Crystal & Symmetry & Case & Functional & Remark & Result \\
\hline
CuHf$_{4}$Ni$_{3}$ & Pm, #6 & - & r²SCAN & - & theoretical energy band gap 0.00 eV \\
HfIr$_{2}$Y & P4/mmm, #123 & (110) surface, 6.8-Å-thick slab & r²SCAN & - & work function Φ 3.96 eV \\
NbMo3 & P4/mmm & - & r²SCAN & - & unit-cell edge length a 4.504 angstrom; unit-cell edge length c 3.184 angstrom \\
AlCNb$_{2}$ MAX phase & P6$_{3}$/mmc, #194 & lead dopant on a niobium site, site fraction 1/16 & r2SCAN+SOC & - & mean density of states in a window of roughly ±0.4 eV centred on E$_{F}$ 0.371 states/eV per atom \\
Ga$_{3}$La$_{2}$N$_{6}$Y & C2, #5 & - & SOGGA & - & volume per atom 14.3 Å^3/atom \\
BaH$_{4}$Ti & R$\bar{3}$m, #166 & - & PBEsol & - & mean density of states in a window of roughly ±0.4 eV centred on E$_{F}$ 0.445 states/eV per atom \\
O$_{4}$SiZn$_{2}$-V & - & gold dopant on a silicon site, site fraction 1/4 & PBEsol & doubtful: the moment doesn't fit the electron count, so bands are partly filled on this k-mesh & net magnetic moment of the simulation cell (spin only) 0.500 μ_B; largest atomic spin magnetic moment 0.116 μ_B \\
AuTa$_{2}$ & Fmmm, #69 & - & r2SCAN+D3(BJ)-ATM+SOC & - & volume per atom 17.4 Å^3/atom \\